Simulation summary

SnGeCr2Te6, sheet; PW91 (remark: doubtful: it includes the strain energy of another functional's geometry); ΔE_mix vs. isostructural 2D GeCrTe3 and 2D SnCrTe3 7.955 meV per atom